formula; space group; case; functional; remark; result; observed
Zr6Sn2O; P4/mnc; Ti substituting for Zr (13-fold site), 1 in 24; DFT-r2SCAN; -; substitution energy 0.41 eV; -
hexagonal triiron aluminide (Fe₃Al); P6₃/mmc, hexagonal; -; DFT-HSE06; -; "density of states N(E) averaged over approximately E_F ± 0.2 eV 0.379 states/eV per atom; spin polarization near E_F -38.35 %; maximum local spin moment 3.003 μB"; Fe3Al (phase not stated): ordered moment = 1.46 μB (for Fe, Fe_A site, simple-cubic sublattice, neutron diffraction)
La8As3P3N; R-3m; S substituting for P, 1 in 6; DFT-r2SCAN; -; density of states N(E) averaged over approximately E_F ± 0.4 eV 0.566 states/eV per atom; -
HfZr7C4N; R3m; -; r2SCAN+SOC; doubtful: it includes the strain energy of another functional's geometry; ΔE_f -1.04 eV per atom; -
rhombohedral W₆Ag(10-10) surface; R-3, rhombohedral; 10.3 Å thick; r2SCAN+SOC; doubtful: it includes the strain energy of another functional's geometry; E_surf 2.86 J m-2; -
Ti3Ga; Pmmn; (100) surface, 4.6 Å film; DFT-r2SCAN; -; WF 4.44 eV; -
orthorhombic calcium stannate (CaSnO₃); Cmcm, orthorhombic; -; HSEsol; -; theoretical direct band gap 4.279 eV; -
LaZnAl; C2/m; (110) surface, 3.9 Å film; DFT-r2SCAN; -; density of states N(E) averaged over approximately E_F ± 0.2 eV 1.202 states/eV per atom; -
Cr5Ge3C; P63/mcm; -; DFT-PBEsol; -; "density of states N(E) averaged over approximately E_F ± 0.4 eV 0.956 states/eV per atom; spin polarization near E_F -0.22 %; Voigt–Reuss–Hill shear modulus 109.3 GPa; VRH-averaged elastic modulus E 277.8 GPa; elastic stiffness coefficient c11 361.8 GPa; elastic stiffness coefficient c12 143.1 GPa"; -
PtCoO₂ delafossite; -; cadmium-for-cobalt substitution, 1/7 substitution; DFT-r2SCAN; -; substitution energy 2.77 eV; -
Be2Ge2P3Sb; C2; -; revPBE0; -; theoretical bandgap energy 1.73 eV; -
monoclinic CaMg₂Zn₉; C2/m, monoclinic; -; DFT-r2SCAN; -; "lattice parameter a 9.065 Å; b lattice parameter 5.235 Å; lattice parameter c 8.861 Å; mass density 5.691 g/cm³; mean nearest-neighbour distance 2.671 Å; ∠(a, c) of the conventional cell 110.0 degrees"; -
ZrTiSn; -; (001) film, ≈8-Å-thick layer with the outermost Sn substituted by Ga, indices in the ordered crystal's lattice basis; DFT-PBEsol; -; WF 3.61 eV; -
Ni4Au2Cu3; C2/m; -; EAM (force field); -; atomic volume 12.5 A^3/atom; -
RbH; Pm-3m; neutral H vacancy, 32-atom cell, Rb-rich; DFT-PBEsol; -; ΔE_f 0.77 eV; -
trigonal LaCu₂P₂; P-3m1, trigonal; -; PET-OMAD-S (machine-learned potential); without LO-TO splitting; highest optical phonon frequency at Γ 344 cm^-1; -